Calculated properties

Ba5SnS6 (C2/m), -3% biaxial strain in the (100) plane by PET-OMat-S (machine-learned potential) => energy relative to the unstrained cell 13.09 meV/atom, mean in-plane stress, positive in tension -2.231 GPa
Cu<sub>4</sub>Ti<sub>2</sub>ZrHfSi<sub>8</sub> (I4mm, No. 107), sheared by +1.5% between the [110] and [001] axes by CHGNet 0.3.0 (machine-learned potential) => energy relative to the unstrained cell -0.781 meV/atom, shear stress -0.380 GPa
Zr5TaRu8Ga2 (P2/m), +1.6% biaxial strain in the (100) plane by SevenNet-l3i5 (machine-learned potential) => energy relative to the unstrained cell 4.887 meV/atom, mean in-plane stress, positive in tension 3.173 GPa
Ir<sub>4</sub>ScMg (F-43m, No. 216), [111] axis strained uniaxially by +1% by PET-OMat-S (machine-learned potential) => energy relative to the unstrained cell 1.453 meV/atom, uniaxial stress, positive in tension 2.743 GPa
Co<sub>4</sub>TiGe<sub>3</sub> (I4/mmm, No. 139), biaxially strained by -1.2% in the (001) plane by PET-OMat-S (machine-learned potential) => energy relative to the unstrained cell 0.690 meV/atom, mean in-plane stress, positive in tension -0.574 GPa
Co<sub>3</sub>ScB<sub>2</sub> (P6/mmm, No. 191), sheared by +0.75% between the [11-20] and [0001] axes by PET-OMat-S (machine-learned potential) => energy relative to the unstrained cell 0.278 meV/atom, shear stress 1.133 GPa
Sn<sub>3</sub>GaIn<sub>2</sub>Ag<sub>2</sub> (C222, No. 21), biaxially strained by +2% in the (100) plane by DFT (PBEsol) (remark: doubtful: the k-mesh, or the interpolation on it, may be too coarse) => energy relative to the unstrained cell 1.529 meV/atom, mean in-plane stress, positive in tension 0.544 GPa
GaCa<sub>2</sub>BaO<sub>4</sub>F (I4/mcm, No. 140), (001)-plane biaxial strain: -3%, cell clamped out of plane by PET-OMat-S (machine-learned potential) => energy relative to the unstrained cell 18.94 meV/atom, mean in-plane stress, positive in tension -7.668 GPa
Mo<sub>2</sub>WS<sub>2</sub>Se<sub>4</sub> (Cm, No. 8), biaxially strained by -3.6% in the (001) plane by GFN1-xTB (tight binding) => energy relative to the unstrained cell 19.67 meV/atom, mean in-plane stress, positive in tension -5.399 GPa
Ni<sub>9</sub>Y<sub>2</sub>Mg (R3m, No. 160), (10-10)-plane biaxial strain: +1.5%, cell clamped out of plane by r2SCAN meta-GGA (remark: doubtful) => energy relative to the unstrained cell 6.118 meV/atom, mean in-plane stress, positive in tension 4.646 GPa
SrBa<sub>2</sub>I<sub>6</sub> (P-62m, No. 189), [11-20] axis strained uniaxially by +0.8% by r2SCAN meta-GGA => energy relative to the unstrained cell 0.169 meV/atom, uniaxial stress, positive in tension 0.184 GPa
Sb<sub>4</sub>S<sub>3</sub>Se<sub>2</sub>Te (P3m1, No. 156), [1-100] axis strained uniaxially by -1.5% by r2SCAN+D3(BJ) => energy relative to the unstrained cell 1.383 meV/atom, uniaxial stress, positive in tension -1.085 GPa
SnIn<sub>2</sub>S (I-42d, No. 122), biaxially strained by +3% in the (001) plane by MACE-MPA-0+D3(BJ) (machine-learned potential) => energy relative to the unstrained cell 8.528 meV/atom, mean in-plane stress, positive in tension 1.479 GPa
Sn<sub>7</sub>S<sub>6</sub>Se (R-3, No. 148), (11-20)-plane biaxial strain: +2.25%, cell clamped out of plane by PET-MAD-S 1.6 (machine-learned potential) => energy relative to the unstrained cell 4.386 meV/atom, mean in-plane stress, positive in tension 1.072 GPa
ZnHg<sub>2</sub>Cd<sub>2</sub>Se<sub>5</sub> (I-4m2, No. 119), +2% [001] uniaxial strain, lateral dimensions fixed by PET-OMAD-S (machine-learned potential) => energy relative to the unstrained cell 2.213 meV/atom, uniaxial stress, positive in tension 1.296 GPa
Pd<sub>5</sub>Ru (C2/m, No. 12), [100] axis strained uniaxially by -1.6% by MACE-MPA-0 (machine-learned potential) => energy relative to the unstrained cell 2.155 meV/atom, uniaxial stress, positive in tension -2.855 GPa